4H-SiC [P63mc], Ti on Si's site next to a vacancy of C, on the hexagonal site of C and the quasi-cubic site of Si, net spin 1 μB at charge -1 and 0 μB at charge -2 by HSE (remark: such values missed their lab check) -> full width at half maximum of the emission band at 0 K for hole capture at charge -2 0.39 eV